Computed values

Task: estimate the HSE06 result for CsBrCl2 (P63/mmc, hexagonal) (+3% biaxial strain in the (0001) plane) (remark: doubtful).
Answer: harmonic mean of the directional hole effective masses 2.492 m₀

Task: estimate the SevenNet-0 (machine-learned potential) result for ordered CuCo4In2.5Ga0.5 (I4/mmm, tetragonal).
Answer: formation enthalpy 0.14 eV/atom